Simulation summary

We ran HSE on O-site vacancy in amorphous quaternary In–Ga–Zn–O, In:Ga:Zn = 1:1:4 (3 sites averaged, 1 Ga and 3 Zn around the O site, EF at the conduction band minimum, chemical potential referenced to ½O2) (remark: a learned potential made the glass; not checked against measurements) and found that its formation energy at charge +2 is 3.15 eV.

We ran DFT-LDA on a 5-layer stack of WS2 in AbA CaC AbA BcB CaC stacking (stacking sequence read from the bottom up, capital letters denote anions) (remark: not checked against measurements; the LDA lacks long-range dispersion) and found that its interlayer adhesion energy per interface is 12.09 meV/Å^2.

We ran r²SCAN on the polar Pca2₁ phase of HfO2 with 12.5 cat.% In and 12.5 cat.% Ta (no applied stress, one SQS realization with cell contents Hf24In4Ta4O64) (remark: not checked against measurements) and found that its calculated VBM–CBM gap (counting any defect levels) is 4.15 eV.

We ran PBE0-D3(BJ) on r2SCAN+rVV10 geometries on the reaction Zr-O + NH3 → Zr-NH2 + H-O of one molecule with one Zr-O bond in amorphous phase of ZrO2 (one scissile bond of 2.02 Å selected for a low-lying transition state, with 6 O around the target Zr and 3 Zr around the leaving O, whose other bonds are at 130° and 132° to it) (remark: not checked against measurements; a learned potential made the glass; other bonds change too; the search is unsure in glasses with a metal) and found that its initial-state energy (molecule next to the bond) referenced to the free gas and the bare glass is -0.25 eV.